DFT results

## 3R-tantalum(IV) sulfide (space group No. 160)
G0W0@r2SCAN results
electron inelastic mean free path λ at 5 eV in the G0W0 approximation: 0.5 nm
τh at 2 eV (G₀W₀): 3.5 fs
inelastic mean free path (IMFP) of 2 eV holes from G₀W₀: 1.1 nm

## CaCu₃O₄ (space group No. 223)
r2SCAN+U results
calculated lowest direct bandgap: 1.21 eV

## Nb₂V₄O₉ (space group No. 165)
r2SCANh results
calculated lowest direct bandgap: 1.48 eV
calculated band gap including spin-orbit coupling: 1.45 eV
crystallographic density Dx: 5.40 g/cm³
decomposition energy (negative if stable): 2 meV/atom

## HgAl₂GeSb₄ (space group No. 121), temperature: 300, grain: 50
Boltzmann equation in PET-MAD, on a structure that the potential relaxed and DFT didn't results
direction-averaged lattice thermal conductivity at 300 K from the phonon BTE with a machine-learning interatomic potential: 4.99 W/(m·K)
BTE-calculated κ_latt in the direction of easiest heat flow at 300 K (ML interatomic potential): 5.26 W/(m·K)
lowest directional lattice thermal conductivity at 300 K from the Boltzmann transport equation with a machine-learning interatomic potential: 4.46 W/(m·K)
anisotropy factor κ_lat(max)/κ_lat(min) at T = 300 K from the BTE with MLIP force constants: 1.18
isotopically pure mean κL at 300 K (MLIP, BTE): 5.03 W/(m·K)
MLIP-BTE average phonon linewidth normalized by frequency at 300 K: 0.76 %

## GeSi2As3 (space group Cmc21)
r2SCAN+rVV10 results
effective electron mass mn* in the direction of lowest mass: 0.32 m0
effective electron mass mn* in the direction of largest mass: 0.34 m0
splitting between the lowest and next conduction bands at the conduction band minimum: 0.20 eV
minimum CB to CB+1 separation ΔE_min around the CBM: 0.00 eV
splitting between the spin-up and spin-down conduction band minima: 0.00 eV
effective hole mass mh* along the direction of smallest mass: 0.12 m0

## LaMgZnNbN₄ (space group No. 82)
an independent-particle absorption spectrum (r2SCAN, shifted to HSE06's gap) results
calculated blueshift of the optical absorption onset from the electronic band gap: 0.60 eV
birefringence (λ = 589 nm): 0.073
refractive index at a wavelength of 589 nm: 2.71

## HoCo₃O₆ (space group No. 12), temperature: 300
Boltzmann equation in PET-OMat, on a structure that the potential relaxed and DFT didn't results
MLIP-BTE fraction of phonon thermal conductivity arising from intermode tunneling at 300 K: 1.50 %
Γ_4ph/Γ_total of heat-carrying modes (300 K, BTE, ML potential): 3.8 %
phonon mean free path at 50% cumulative lattice thermal conductivity at 300 K (BTE, machine-learning potential): 22.8 nm
a-axis lattice thermal conductivity at 300 K (BTE, machine-learned potential): 27.52 W/(m·K)
κL along b at 300 K (BTE, MLIP): 21.73 W/(m·K)
lattice thermal conductivity κL in the c direction at 300 K from the phonon BTE with a machine learning interatomic potential: 9.91 W/(m·K)

## auricupride (Cu₃Au)
DFT-r2SCAN results
crystallographic density Dx: 12.36 g/cm³
decomposition energy (negative if stable): -10 meV/atom
crystal binding energy relative to isolated atoms: 3.82 eV atom⁻¹
DOS(EF): 0.26 per eV per atom

## GaSiAsSe (space group No. 187)
vdW-DF3-opt2 results
net magnetization: 0.00 Bohr magnetons per atom

## GeTe2 (space group P-3m1)
rev-vdW-DF2 results
ΔEf: 0.01 eV atom⁻¹

## AlCr12Rh7O48 (space group R3)
r2SCAN+U results
modulus of rigidity: 30 GPa
E: 71 GPa

## RaThAuHgPb₂ (space group No. 156)
DFT-r2SCAN results
ΔEf: -0.57 eV atom⁻¹